With DFT (PBEsol), we obtain for Ta4Rh5 (I4/mmm) a density of states within about 0.2 eV of the Fermi level of 0.831 states/eV per atom.
With vdW-DF-cx, we obtain for a (001)-oriented ScTiSi surface (P4/nmm) (14.3 Å slab) a density of states within about 0.2 eV of the Fermi level of 0.812 states/eV per atom.
With DFT (LDA), we obtain for a (100)-oriented BaZn2Si2 surface (I4/mmm) (6.7 Å slab) a density of states within about 0.2 eV of the Fermi level of 0.434 states/eV per atom.
Calculations on a 2D form of MoReS3Te (Pmn21) (thickness of 4 layers) with HSE06+D3(BJ) (remark: doubtful: the differences between the cells may be largely numerical noise or rounding) yield a density of states within about 0.2 eV of the Fermi level of 0.466 states/eV per atom.
With DFT (r2SCAN), we obtain for a (001)-oriented Y2GeAs surface (Cmcm) (6.0 Å slab) a density of states within about 0.2 eV of the Fermi level of 0.628 states/eV per atom.
With DFT (r2SCAN), we obtain for a (100)-oriented LaAgGa2Al surface (I-4m2) (8.5 Å slab) a density of states within about 0.2 eV of the Fermi level of 0.441 states/eV per atom.
With mBEEF, we obtain for a (100)-oriented CaMnAsH surface (P4/nmm) (3.8 Å slab) a density of states within about 0.2 eV of the Fermi level of 0.249 states/eV per atom, a spin polarisation near the Fermi level of 46.12 % and a largest spin moment on one atom of 3.445 μB.
Calculations on a (11-20)-oriented CoCu5Sn6 surface (R-3) (10.6 Å slab) with DFT (LDA) (remark: doubtful) yield a density of states within about 0.2 eV of the Fermi level of 0.648 states/eV per atom.